non-crystalline InGaZnO<sub>4</sub> formed by cooling at 3 kelvin per picosecond, interstitial H (charge 0; as H on metal; nearest metals Zn at 1.8 Å, Ga at 2.2 Å, Zn at 2.4 Å, Zn at 2.6 Å and Ga at 2.7 Å) by LAK on r2SCAN geometries (remark: not checked against measurements; a learned potential made the glass; this form is never the stable one in HSE06) -> standard deviation of the complete electron paramagnetic resonance line shape from hyperfine coupling to indium, gallium and hydrogen nuclei 18.7 mT, standard deviation of the complete electron paramagnetic resonance line shape from hyperfine coupling to all indium, gallium and hydrogen nuclei but the single largest contributor 6.4 mT, spin-density participation ratio normalised to a cell of about 170 atoms 0.032
pristine TiN(100), MoO2Cl2 adsorbed on a full inhibitor layer of HCOOH (bound by HCOOH → CHO2* + ½ H2; 5.6 per nm²), less one molecule per cell,, simulation cell cross-section 1.78 nm² by transition-state theory on rev-vdW-DF2//r2SCAN+rVV10 (remark: not checked against measurements; with estimated vibrations) -> Arrhenius E<sub>a</sub> for molecular desorption at 400 °C 1.52 eV, log10[k<sub>des</sub>,mol (s⁻¹)] at 250 °C 4.4, log10[k<sub>des</sub>,mol (s⁻¹)] at 400 °C 7.7, log10[k<sub>des</sub>,mol (s⁻¹)] at 550 °C 9.8
antiparallel bilayer of HfSe2 with its upper layer shifted 1/6 of the cell's long diagonal from AbC CbA stacking, at -2% biaxial strain, sites lettered from the bottom, anions in capitals, AbC AcB is at 1/3 by r2SCAN+rVV10 (remark: not checked against measurements) -> relative energy ΔE (reference: AbC AcB stacking) 40.44 meV per unit cell, interlayer distance between facing atomic planes 3.490 Å, electrostatic potential difference (vacuum above minus vacuum below) 15.2 mV
SiO<sub>2</sub>/Si(110) system with nitrogen incorporation, Si atom (bonded to 3 Si at 2.32 to 2.35 Å; 0.0 Å from the defect's centre; 0.8 Å into the Si from the interface) at a Si dangling bond (backed by three Si, a centre of the Pb family) (charge 0; spin moment 1 μB; 0.8 Å into the Si from the interface) in a stack by HSE06 (remark: one small model of the interface) -> ground-state Si partial charge from intrinsic atomic orbitals -0.10 e
uncovered (111) face of rhodium, reacted H2S (split into S (on Rh) and 2 × H (on Rh)), adsorbate coverage of 1.01 per nm² by r2SCAN on r2SCAN+rVV10 geometries (remark: other products may be lower) -> Φ_(surface+adsorbate) 5.20 eV
aqueous cleavage of the Si-O bond of Si(OH)3-OSiH3 (a cluster model of SiO2) by water (helped by NH4⁺), 3 extra explicit H2O, [etchant] = 1 M, associative pathway by ωB97M-V/SMD//B3LYP-D4 (remark: this method missed its lab check) -> electronic energy change on forming the reactant complex from the isolated reactants -50.5 kJ mol⁻¹, electronic energy ΔE of transition state 1 (hydrogen transfer and Si–O bond formation) referenced to the free reactants 6.3 kJ mol⁻¹, electronic energy of adduct IM1 with respect to the separated reactants 6.2 kJ mol⁻¹, electronic energy of TS2 (H transfer) relative to the separated reactants 15.2 kJ mol⁻¹, relative electronic energy of the second intermediate (adduct, separated reactants set to zero) 2.2 kJ mol⁻¹, electronic energy of the silicon–oxygen bond cleavage transition state (TS3) referenced to the infinitely separated reactants 3.3 kJ mol⁻¹
gas-phase reaction Al(N(CH3)2)I2 → AlI2 + N(CH3)2 by a collision-limit estimate on r2SCAN-D4//PBE0-D3(BJ) with Lindemann falloff (remark: not checked against measurements) -> log₁₀ k<sub>ub</sub> (s⁻¹), upper bound at T = 300 °C and p(N<sub>2</sub>) = 100 Pa -11.3
gas-phase dissociative electron attachment e⁻ + Zn(OiPr)2 → Zn(OiPr) + OiPr⁻ by B2GP-PLYP-D3(BJ)//ωB97X-D3(BJ) (remark: not checked against measurements) -> thermochemical threshold at 0 K 1.93 eV
B33 NiTi (space group Cmcm), r2SCAN-relaxed structure, a < c < b by HSE06 + Boltzmann transport with a constant mean free path (remark: the same calculation in r2SCAN missed its lab check) -> n<sub>H</sub>(295 K) from the magnitude of the mean Hall coefficient 2.01 ×10²² cm⁻³, Hall mobility at 295 K normalized to a 1 nm mean free path 1.43 cm2/V·s
the aqueous equilibrium [Cu(H2O)6]²⁺ + CHO2⁻ ⇌ [Cu(CHO2)(H2O)5]⁺ + H2O, ligand, in any protonation state: formate by r2SCAN-D4/SMD//B3LYP-D4 with no outer waters (remark: the same calculation in ωB97M-V/SMD missed its lab check; the method's mean absolute error on like measurements is 8.8 log units) -> log10 K<sub>assoc</sub> at T = 25 °C 10.4
Ag substituting for Co at the Σ11 (113)[1-10] symmetric tilt grain boundary in fluorite CoSi<sub>2</sub>, 2.13 at/nm² of solute by r2SCAN -> minimum Ag-Si distance 2.46 Å, minimum Ag-Co distance 2.74 Å, normal expansion relative to the clean grain boundary 0.21 Å
reaction Ru(Me-amd)* + O* → Ru* + CH3NC(CH3)(O)NCH3* on Ru(10-15), Me-amd: N,N'-dimethylacetamidinate by harmonic transition-state theory on rev-vdW-DF2 (remark: this method missed its lab check on barriers; the saddle has no imaginary mode on a rigid slab; the saddle is only one stage's, and another may be higher; the barrier may be too low, as DFT didn't follow the whole path; DFT didn't follow the whole path) -> log10 of the site-normalized forward rate constant in s⁻¹ at unit coverages, 200 °C -14.6, log10 of the site-normalized forward rate constant in s⁻¹ at unit coverages, 300 °C -10.1, log10 of the site-normalized forward rate constant in s⁻¹ at unit coverages, 400 °C -6.8, base-10 logarithm of the per-site reverse rate constant in s⁻¹ at 300 °C and unit coverages 2.6
MgO (space group Fm-3m), Pb on Mg's site by DD-RSH-CAM (remark: a charge may not be stable) -> ZPL (h⁺ capture at q = +1) 4.45 eV, reorganisation energy λ for hole capture by a centre of charge +1 1.53 eV, mean phonon energy E<sub>ph</sub> for capture of a hole by the +1 charge state 78 meV, S (Huang–Rhys, lower bound) for h⁺ capture at q = +1 19.6, crossing-point barrier for nonradiative multiphonon hole capture by the center in charge state +1 1.40 eV, peak emission energy E<sub>em</sub> for hole capture at charge +1 (if radiative) 2.93 eV
amorphous Ta<sub>2</sub>O<sub>5</sub> film surface with an areal OH density of 4.7/nm², tetrakis(dimethylamido)molybdenum adsorbed, simulation cell cross-section 1.27 nm² by transition-state theory on rev-vdW-DF2//r2SCAN+rVV10 (remark: not checked against measurements; one patch of a glass that a learned potential made; the slab has a lower form) -> log10[k<sub>des</sub>,mol (s⁻¹)] at 150 °C 10.8
HfO2 (space group Pca21), C on O's site, charge +1, spin 1/2, on the O site with 4 Hf at a mean 2.18 Å, about C1 symmetry, nucleus: O with 3 Hf at 2.04 to 2.15 Å, 2.72 Å from the atom with the most spin by HSE06 (remark: the electron may be partly the host's own) -> principal component of A(¹⁷O) with the smallest absolute value -5.01 MHz, ¹⁷O principal hyperfine coupling constant (middle by magnitude) -5.12 MHz, ¹⁷O principal hyperfine coupling constant (largest in magnitude) -20.8 MHz, core spin-polarisation contribution to A<sub>iso</sub>(¹⁷O) 4.01 MHz
amorphous In-Ga-Zn oxide (In:Ga:Zn = 1:1:4), O atom (bonded to 1 Ga and 3 Zn; 3.12 Å from the defect) at an O vacancy (charge 0; the missing O was bonded to 4 Zn; nearest metals Zn at 1.7 Å, Zn at 1.8 Å, Zn at 2.0 Å, Zn at 2.1 Å and Zn at 2.8 Å) by r2SCAN (remark: such values missed their lab check; a learned potential made the glass) -> ¹⁷O NMR quadrupolar coupling parameter C_Q 2.13 MHz, asymmetry η<sub>Q</sub> of the quadrupole coupling tensor 0.30
gas-phase ion-pair formation e⁻ + TiCp(OH)3 → TiCp(OH)2⁺ + OH⁻ + e⁻ by B2GP-PLYP-D3(BJ)//ωB97X-D3(BJ) (remark: not checked against measurements) -> thermochemical threshold at 0 K 8.95 eV
surface reaction SiH<sub>3</sub>N(C(CH<sub>3</sub>)(NCH<sub>3</sub>))(CH<sub>3</sub>)(ads) → Me-amd(ads) + SiH<sub>3</sub>(ads) on RuSi(110) (CsCl structure type, Ru/Si termination), Me-amd: N,N'-dimethylacetamidinate by harmonic transition-state theory on r2SCAN+rVV10//rev-vdW-DF2 (remark: the same calculation in rev-vdW-DF2 missed its lab check on barriers; it probably has a faster way to split) -> lg(k<sub>fwd</sub>/s⁻¹) at 200 °C 5.2, lg(k<sub>fwd</sub>/s⁻¹) at 300 °C 6.5, lg(k<sub>fwd</sub>/s⁻¹) at 400 °C 7.4, base-10 logarithm of the per-site reverse rate constant in s⁻¹ at 300 °C and unit coverages 4.6, log10 γ at 300 °C, γ = reaction probability per gas-surface collision 0.0
reaction SiF* + H* → HF* + Si* on Si-terminated MnP-type RhSi(011) (axes b < a < c) by harmonic transition-state theory on optB88-vdW//rev-vdW-DF2 (remark: the same calculation in rev-vdW-DF2 missed its lab check on barriers) -> log10 of the site-normalized forward rate constant in s⁻¹ at unit coverages, 200 °C -6.6, log10 of the site-normalized forward rate constant in s⁻¹ at unit coverages, 300 °C -3.1, log10 of the site-normalized forward rate constant in s⁻¹ at unit coverages, 400 °C -0.7, base-10 logarithm of the per-site reverse rate constant in s⁻¹ at 300 °C and unit coverages 7.2
the reaction NH3* → NH2* + H* on Ir(111) precovered with 1.2 (MeCp) per nm², 1.61 nm² cell by RPBE//rev-vdW-DF2 (remark: any barrier to entering the layer is left out) -> transition-state energy referenced to the vapor-phase reactant 0.79 eV
single Ru adatom on Pb-substituted Cu(100) (Pb in 1/4 of the top layer) by r2SCAN+rVV10 (remark: the added element's arrangement is assumed) -> d<sub>min</sub>(adatom–Cu) at the saddle point of the lowest-energy hopping path 2.33 Å, saddle-point height over the outermost atom of the clean surface, lowest-energy hopping path 1.10 Å, Bader charge in the transition state (TS) of the easiest hop -0.07 e, magnitude of the adatom's Hirshfeld spin moment at the transition state of the lowest-barrier hop 2.19 μB
zinc-blende GeSi, complex formed by a silicon vacancy and phosphorus substituting for silicon, an ordered alloy, charge 0, spin 1/2, about C1 symmetry, nucleus: P with 4 Ge at 2.38 to 2.44 Å, part of the defect, 4.58 Å from the atom with the most spin by PBEsol on HSE06 geometries (remark: the ground state is unsure; the isotropic part lacks core polarization; in a test radical the isotropic part was over 25% off the all-electron value) -> isotropic ³¹P hyperfine coupling constant 7.79 MHz, ³¹P dipolar HFC A<sub>dip</sub> (A∥ = A<sub>iso</sub> + 2A_dip) 1.37 MHz
Sc/Cl co-substituted rutile TiO<sub>2</sub> (2 Ti-site Sc and 2 O-site Cl per 8 f.u.), lowest arrangement found, stress-free, space group Imma by HSE06 on r2SCAN+rVV10 geometries (remark: not checked against measurements) -> computed bandgap energy 3.7 eV
amorphous InZnO_x (In/Zn = 1/3), O atom (bonded to 1 In and 3 Zn; 2.78 Å from the defect) at interstitial H (charge +1; as a hydroxyl; nearest metals Zn at 2.4 Å, Zn at 2.5 Å, Zn at 2.5 Å, Zn at 2.5 Å and In at 2.6 Å) by LAK on r2SCAN geometries (remark: such values missed their lab check; a learned potential made the glass) -> ¹⁷O NMR quadrupolar coupling parameter C_Q 4.50 MHz
CSi (space group P6<sub>3</sub>mc), interstitial H at the single Shockley stacking fault (3,1) on (0001), 4H stacking, Zhdanov indices ordered towards the Si face, total charge +1 e by PBEsol on rescaled r2SCAN geometries (VASP) (remark: not checked against measurements; a relaxation didn't converge; uncertain by about 0.005 eV from the potential step across the fault) -> ΔE<sub>seg</sub> (most stable site in or adjacent to the polar fault vs. the side where the guest is lower in energy, < 0 if bound) 0.014 eV
corundum (Al<sub>2</sub>O<sub>3</sub>), phosphorus substituting for aluminum, charge +1, spin 1/2, about C3 symmetry, nucleus: P with 3 O at 1.64 Å, part of the defect and with the most spin by HSE06 (remark: this charge is never the stable one; the isotropic part lacks core polarization) -> isotropic ³¹P hyperfine coupling constant 5991 MHz, ³¹P dipolar HFC A<sub>dip</sub> (A∥ = A<sub>iso</sub> + 2A_dip) 145 MHz
splitting of SiI<sub>2</sub>CH<sub>2</sub>CHCH<sub>2</sub>* into CH<sub>2</sub>CHCH<sub>2</sub>* + SiI<sub>2</sub>* on the mixed nickel/silicon-terminated NiSi(111) surface by optB88-vdW//rev-vdW-DF2 (remark: not checked against measurements; the surface itself rearranges; a bond is so stretched that an adsorbate may be little more than its pieces) -> Δ<sub>r</sub>E for separately adsorbed species -0.41 eV
the aqueous cleavage of the In-As bond of In(OH)2(H2O)-AsH2 (a cluster model of InAs) by HF, 3 further explicit waters, etchant at 1 mol/L, an alternative to the lowest path found, a path on which the metal first binds the new group by PBE0-D3(BJ)/SMD//B3LYP-D4 (remark: this method missed its lab check; the metal has fewer neighbors than in many solids, so may react far more easily than its film; the metal may hold too few waters; ωB97M-V's barriers on metals are below measured ones) -> ΔG‡(25 °C, largest rise from reactants or any earlier minimum) 93.2 kJ mol⁻¹
amorphous InGaO_x (In/Ga = 3/1), mean spectrum of 8 random O atoms, defect-free quenched configuration #2, spectral broadening 1 eV, measured ZnO peak used as the energy calibration standard by r2SCAN with half a core hole (remark: not checked against measurements; a learned potential made the glass) -> O K-edge absorption intensity at the top of peak 1 of 2 (as a cross section) 0.92 Mb, O K-edge XAS peak cross-section (peak 2 of 2) 0.90 Mb
N<sub>2</sub>OSi<sub>2</sub> (space group Cmc2<sub>1</sub>), complex formed by a hydrogen interstitial defect and nitrogen on the oxygen site, charge 0, Cs symmetry, local vibrational mode: the highest of 2, mainly a stretch of N-H by r2SCAN -> harmonic wavenumber 3513 cm⁻¹, harmonic frequency with the defect's H replaced by D 2566 cm⁻¹, ν̃_harm (¹⁴N → ¹⁵N at the defect's N) 3506 cm⁻¹
gaseous HfCl(NH2)3, name: triamidochlorohafnium by ωB97M-V without VV10//ωB97X-D3(BJ) (remark: not checked against measurements) -> isotropic static electronic polarizability 12.3 Å3
amorphous SiO<sub>2</sub> containing one OH for every six silicon atoms (simulated as Si<sub>36</sub>O<sub>75</sub>H<sub>6</sub>), one H2 molecule, deepest energy well in a single cell, centered 2.94 Å from the closest atom of the undisturbed matrix, with a closest contact of 2.71 Å between H and O by PBE0-D3(BJ) on r2SCAN+rVV10 geometries (remark: not checked against measurements; the glass is a bond-switching model) -> E<sub>sol</sub> (vs. free gas, < 0 if bound) -0.13 eV